formula  space group  case  functional  V/N [Å³ per atom]
tetragonal V₂In  I4/mmm, #139  under uniaxial strain of +1.5% in the [001] direction  TM  15.9
Fr2Tl2I3Br  Pm  +2% uniaxial strain along [001]  rVV10  48.7
tetragonal MgNiP  I4/mmm, #139  -  LDA  13.5
trigonal MgZn₂O₃  P3m1, #156  (0001) in-plane biaxial strain of +3%  PBEsol  12.3
Pt2HfGe2  I4/mmm  -  HSE12s  17.3
Ga3P2As  P3m1  -1.5% biaxial strain in the (0001) plane  PBEsol  20.4
tetragonal Pd₅ZnAs  P4/mmm, #123  -  r²SCAN+D3(BJ)-ATM  15.2
MgZn2Te3  P3m1  -  PET-OMat-S (machine-learned potential)  31.2
cubic Sc₃ZnS  Pm-3m, #221  -  PET-OMAD-S (machine-learned potential)  21.2
tetragonal GeSi₂C₂Sn  I-4m2, #119  -  PET-OMat-S (machine-learned potential)  15.7
tetragonal HfTi₃Zn₄  I4/mmm, #139  -  PBEsol  15.5
triclinic SrCu₂SiS₃Se  P1, #1  (001) in-plane biaxial strain of -0.8%  PET-OMat-S (machine-learned potential)  21.4
NaCl-type magnesium selenide  -  -  PET-MAD-S 1.6 (machine-learned potential)  20.5
Pr2AlNiO6  R-3  -  PBEsol  10.8
orthorhombic MgZnSSe  Pmm2, #25  -  r²SCAN+D4  22.5
monoclinic niobium oxide diiodide (NbOI₂)  C2, #5  -  vdW-DF3-opt2  27.0
orthorhombic Cu₂ZnSiSe₂Te₂  Fmm2, #42  -  PET-OMAD-S (machine-learned potential)  23.4
cubic Mg₂Pt₆B  Fm-3m, #225  -  PET-MAD-S 1.6 (machine-learned potential)  14.8
tetragonal Hf₂ZrInC  P4/mmm, #123  -  r2SCAN  18.5
orthorhombic CuSbTe  Pmn2₁, #31  -  N12  23.0
LuSbSe  I4/mmm  -  PBEsol  23.7
LiAlTe2  P3m1  -  PBEsol  26.0
monoclinic InAl₃AsPSb₂  Cm, #8  -  HSE06  26.5
Sr2AgGa  Fm-3m  -  revTPSS  28.9